Calculated properties

r2SCAN meta-GGA predicts that Ru substituting for Al at the Σ5 (310)[001] symmetric tilt grain boundary in θ-CuAl2 (solute replacing Al at 2.4 Å from the GB plane, coverage of 1 atom per 0.91 nm²) (remark: not checked against measurements) has a ΔE_seg from a substitutional site in bulk CuAl2 (negative = attractive) of -0.17 eV.